Calculated properties

H_i in amorphous InGaZnO4 generated with a cooling rate of 270 K/ps (model 5 (168 atoms/cell), Fermi level at E_C, reservoir ½H2) was studied in HSE06 (relaxed in HSE06) (remark: a learned potential made the glass; the activation energy is too high, to judge by measurements), where its sum of the lowest formation energy and the long-range migration barrier, charge +1 equals 0.14 eV.